r2SCAN+rVV10 run on otherwise uncovered (10-10) surface of GaN, reaction In(CH3)2* → InCH3* + CH3* (decomposition of an adsorbed fragment; the group's CH3 moves to a surface Ga atom that is three or more bonds from its site, and its In atom bonds to a surface N atom that is two bonds from its site) at two bonded surface atoms (Ga-H and N-In(CH3)2), 1.32 nm² slab cell (remark: the surface rearranged as it relaxed) finished: length of the newly formed C-Ga bond in the product = 1.98 Å, length of the newly formed In-N bond in the product = 2.18 Å
r2SCAN+rVV10 run on GaF₃(01-12) (5-fold-coordinated site), ligand transfer F* + Al(CH3)3 → CH3* + AlF(CH3)2, which hands CH3 to a top Ga atom (originally bonded to 5 F), lateral cell area of 2.01 nm² finished: new C–Ga bond length in the product = 1.94 Å